[PBEsol] Hf₄BC₃ in Pm-3m, +0.8% uniaxial strain along [111]: volume = 12.6 Å3/atom
[HSE06+D3] TiSHCl in R3m: volume = 14.6 Å3/atom
[PET-OMAD-S (machine-learned potential)] LiBa₂AuAs₂ in P-6m2: volume = 26.5 Å3/atom
[MACE-MPA-0 (machine-learned potential)] ordered Ge₂.₅Si₂.₅C₂ in R3m, at 6 GPa: volume = 14.6 Å3/atom
[r2SCAN] ZnPbHg₄S₂Se₄ in Cm: volume = 28.3 Å3/atom
[r2SCAN] Ru₂As₂TeSe in P-1: volume = 18.9 Å3/atom
[r2SCAN] Zr₂Ta₂NbCo in C2/m, -1% uniaxial strain along [001]: volume = 18.6 Å3/atom
[r2SCAN] Ti₃Nb₃Ge₄ in Amm2, +1% biaxial strain in the (001) plane: volume = 16.5 Å3/atom
[PBEsol] AgCu₃Au₃ in I4mm: volume = 14.6 Å3/atom
[r2SCAN] trinickel silicide in Pm-3m, -1% biaxial strain in the (110) plane: volume = 10.3 Å3/atom
[HSE06] hafnium sesquioxide in C2/m: volume = 12.9 Å3/atom
[MACE-MPA-0 (machine-learned potential)] La₃CuN₃ in P4/mmm: volume = 17.9 Å3/atom